{"formula": "Hf4Ni3P8", "sg": "P-4m2", "case": "Te substituting for P (site 3 of 4), 12.5% Te", "xc": "PBEsol+DMFT", "largest persistent d-electron local moment in the paramagnet [μB]": 0.058, "largest instantaneous d-shell magnetic moment [μB]": 0.965}
{"formula": "MnBa3Sb2O6", "sg": "P-3", "case": "La substitutional on Ba (9-fold site), sublattice concentration 1/9", "xc": "PBEsol+DMFT", "largest persistent d-electron local moment in the paramagnet [μB]": 4.757, "largest instantaneous d-shell magnetic moment [μB]": 4.783}
{"formula": "CrPbCs2Cl6", "sg": "I4/m", "case": "Sn substitutional on Pb, sublattice concentration 1/4", "xc": "PBEsol+DMFT", "largest persistent d-electron local moment in the paramagnet [μB]": 3.866, "largest instantaneous d-shell magnetic moment [μB]": 3.927}
{"formula": "NbFeSe2", "sg": "P21/c", "case": "sheet, 2 layers", "xc": "PBEsol+DMFT", "largest persistent d-electron local moment in the paramagnet [μB]": 1.672, "largest instantaneous d-shell magnetic moment [μB]": 2.294, "m*/m_band": 3.206}
{"formula": "CoAsS", "sg": "Pmn21", "case": "Cl substitutional on S, sublattice concentration 1/8", "xc": "PBEsol+DMFT", "largest persistent d-electron local moment in the paramagnet [μB]": 0.167, "largest instantaneous d-shell magnetic moment [μB]": 1.348}
{"formula": "Fe2Sr2LiN3", "sg": "C2/c", "case": "In substitutional on Fe, sublattice concentration 1/8", "xc": "PBEsol+DMFT", "largest persistent d-electron local moment in the paramagnet [μB]": 3.457, "largest instantaneous d-shell magnetic moment [μB]": 3.582}
{"formula": "cubic MoBaO3", "xc": "PBEsol+DMFT", "largest persistent d-electron local moment in the paramagnet [μB]": 0.476, "largest instantaneous d-shell magnetic moment [μB]": 1.792}
{"formula": "WMn2Si", "sg": "P4/mmm", "case": "neutral W vacancy, 32-atom cell", "xc": "PBEsol+DMFT", "largest persistent d-electron local moment in the paramagnet [μB]": 0.707, "largest instantaneous d-shell magnetic moment [μB]": 2.030}
{"formula": "V3NbTa2N6", "sg": "P-6", "xc": "PBEsol+DMFT", "largest persistent d-electron local moment in the paramagnet [μB]": 0.149, "largest instantaneous d-shell magnetic moment [μB]": 1.734}
{"formula": "GaNiCr4S8", "sg": "F-43m", "case": "neutral Ni-on-Cr antisite, 28-site supercell", "xc": "PBEsol+DMFT", "largest persistent d-electron local moment in the paramagnet [μB]": 2.990, "largest instantaneous d-shell magnetic moment [μB]": 3.242}
{"formula": "H2CuFe2As2O10", "sg": "P-1", "case": "Sn substitutional on As, sublattice concentration 1/4", "xc": "PBEsol+DMFT", "remark": "not the ground state", "largest persistent d-electron local moment in the paramagnet [μB]": 4.713, "largest instantaneous d-shell magnetic moment [μB]": 4.740}
{"formula": "YMnNi4", "sg": "F-43m", "case": "La substituting for Y, 1 in 4", "xc": "PBEsol+DMFT", "largest persistent d-electron local moment in the paramagnet [μB]": 3.880, "largest instantaneous d-shell magnetic moment [μB]": 3.973}